{"compound": "Nb₂Rh₄Zn₃ intermetallic", "space_group": "C2/m", "method": "r2SCAN", "states at the Fermi level per eV per atom of its element (Nb 4d)": 0.59, "states at the Fermi level per eV per atom of its element (Rh 4d)": 0.38, "states at the Fermi level per eV per atom of its element (Zn 3d)": 0.010}